Calculated properties

With G0W0@r2SCAN (with r2SCAN's spin-orbit coupling added), we obtain for BAsO3 in R3c a computed spin-orbit-corrected G0W0 minimum direct gap of 6.84 eV and a computed ΔEg (direct minus fundamental, SOC-corrected G0W0) of 0.00 eV.
With G0W0@r2SCAN (with r2SCAN's spin-orbit coupling added), we obtain for Ba2SrO3 in Immm a computed spin-orbit-corrected G0W0 minimum direct gap of 4.12 eV and a computed ΔEg (direct minus fundamental, SOC-corrected G0W0) of 0.00 eV.
With G0W0@r2SCAN (with r2SCAN's spin-orbit coupling added), we obtain for Pb2OF2 in P42/nmc a computed spin-orbit-corrected G0W0 minimum direct gap of 4.79 eV and a computed ΔEg (direct minus fundamental, SOC-corrected G0W0) of 0.14 eV.
With G0W0@r2SCAN (with r2SCAN's spin-orbit coupling added), we obtain for PbNb2O6 in C2/c a computed spin-orbit-corrected G0W0 minimum direct gap of 4.44 eV and a computed ΔEg (direct minus fundamental, SOC-corrected G0W0) of 0.02 eV.
With G0W0@r2SCAN (with r2SCAN's spin-orbit coupling added), we obtain for RbSb2O4(PO4) in C2/c a computed spin-orbit-corrected G0W0 minimum direct gap of 5.42 eV and a computed ΔEg (direct minus fundamental, SOC-corrected G0W0) of 0.12 eV.
Calculations on YNb3O6 in P6322 with G0W0@r2SCAN (with r2SCAN's spin-orbit coupling added) yield a computed spin-orbit-corrected G0W0 minimum direct gap of 2.33 eV and a computed ΔEg (direct minus fundamental, SOC-corrected G0W0) of 0.07 eV.
With G0W0@r2SCAN, we obtain for BN in F-43m a computed spin-orbit-corrected G0W0 minimum direct gap of 11.59 eV and a computed ΔEg (direct minus fundamental, SOC-corrected G0W0) of 4.98 eV.
With G0W0@r2SCAN (with r2SCAN's spin-orbit coupling added), we obtain for SbB3O6 in C2 a computed spin-orbit-corrected G0W0 minimum direct gap of 7.07 eV and a computed ΔEg (direct minus fundamental, SOC-corrected G0W0) of 0.54 eV.
Calculations on AlCl3 in R-3c with G0W0@r2SCAN yield a computed spin-orbit-corrected G0W0 minimum direct gap of 6.16 eV and a computed ΔEg (direct minus fundamental, SOC-corrected G0W0) of 0.00 eV.
With G0W0@r2SCAN (with r2SCAN's spin-orbit coupling added), we obtain for Na2Pb3Cl8 in C2/m a computed spin-orbit-corrected G0W0 minimum direct gap of 5.07 eV and a computed ΔEg (direct minus fundamental, SOC-corrected G0W0) of 0.00 eV.
With G0W0@r2SCAN (with r2SCAN's spin-orbit coupling added), we obtain for Li13I17 in C2 a computed spin-orbit-corrected G0W0 minimum direct gap of 2.87 eV and a computed ΔEg (direct minus fundamental, SOC-corrected G0W0) of 0.13 eV.
Calculations on NbOI2 in C2 with G0W0@r2SCAN (with r2SCAN's spin-orbit coupling added) yield a computed spin-orbit-corrected G0W0 minimum direct gap of 1.83 eV and a computed ΔEg (direct minus fundamental, SOC-corrected G0W0) of 0.08 eV.
Calculations on Na2BiSbS4 in P21/m with G0W0@r2SCAN (with r2SCAN's spin-orbit coupling added) yield a computed spin-orbit-corrected G0W0 minimum direct gap of 1.91 eV and a computed ΔEg (direct minus fundamental, SOC-corrected G0W0) of 0.13 eV.
Calculations on Ca2GeS4 in Pnma with G0W0@r2SCAN (with r2SCAN's spin-orbit coupling added) yield a computed spin-orbit-corrected G0W0 minimum direct gap of 4.60 eV and a computed ΔEg (direct minus fundamental, SOC-corrected G0W0) of 0.07 eV.
Calculations on monoclinic GaAlO3 in C2/m with G0W0@r2SCAN (with r2SCAN's spin-orbit coupling added) yield a computed spin-orbit-corrected G0W0 minimum direct gap of 6.34 eV and a computed ΔEg (direct minus fundamental, SOC-corrected G0W0) of 0.13 eV.
With G0W0@r2SCAN, we obtain for TiSi2O6 in C2 a computed spin-orbit-corrected G0W0 minimum direct gap of 7.79 eV and a computed ΔEg (direct minus fundamental, SOC-corrected G0W0) of 0.08 eV.
Calculations on Ca2Ga3Si3O12F in P21/m with G0W0@r2SCAN (with r2SCAN's spin-orbit coupling added) yield a computed spin-orbit-corrected G0W0 minimum direct gap of 6.96 eV and a computed ΔEg (direct minus fundamental, SOC-corrected G0W0) of 0.03 eV.
Calculations on tetragonal zircon BiVO4 in I41/amd with G0W0@r2SCAN (with r2SCAN's spin-orbit coupling added) yield a computed spin-orbit-corrected G0W0 minimum direct gap of 3.95 eV and a computed ΔEg (direct minus fundamental, SOC-corrected G0W0) of 0.00 eV.
Calculations on Zn2SiS2 in Imm2 with G0W0@r2SCAN (with r2SCAN's spin-orbit coupling added) yield a computed spin-orbit-corrected G0W0 minimum direct gap of 2.75 eV and a computed ΔEg (direct minus fundamental, SOC-corrected G0W0) of 0.14 eV.
With G0W0@r2SCAN (with r2SCAN's spin-orbit coupling added), we obtain for Ga2O3 in Cmc21 a computed spin-orbit-corrected G0W0 minimum direct gap of 5.40 eV and a computed ΔEg (direct minus fundamental, SOC-corrected G0W0) of 0.00 eV.
With G0W0@r2SCAN (with r2SCAN's spin-orbit coupling added), we obtain for Tl2Sb2O(PO4)2 in P-1 a computed spin-orbit-corrected G0W0 minimum direct gap of 4.79 eV and a computed ΔEg (direct minus fundamental, SOC-corrected G0W0) of 0.00 eV.
With G0W0@r2SCAN (with r2SCAN's spin-orbit coupling added), we obtain for orthorhombic ZnSiN2 a computed spin-orbit-corrected G0W0 minimum direct gap of 5.55 eV and a computed ΔEg (direct minus fundamental, SOC-corrected G0W0) of 0.32 eV.
With G0W0@r2SCAN (with r2SCAN's spin-orbit coupling added), we obtain for Sr2Pb in Fm-3m a computed spin-orbit-corrected G0W0 minimum direct gap of 0.85 eV and a computed ΔEg (direct minus fundamental, SOC-corrected G0W0) of 0.14 eV.
With G0W0@r2SCAN (with r2SCAN's spin-orbit coupling added), we obtain for Cs3Sc(PO4)2 in P-3m1 a computed spin-orbit-corrected G0W0 minimum direct gap of 7.74 eV and a computed ΔEg (direct minus fundamental, SOC-corrected G0W0) of 0.12 eV.